Computed values

Compound; System; Functional; Remark; Electronic dielectric constant in the basal plane; ion-clamped dielectric constant parallel to c
wurtzite AlN with As on 8.33% of the anion sites; stress-free, Al48N44As4 cell; r2SCAN+rVV10; this method missed its lab check; 4.68; 5.01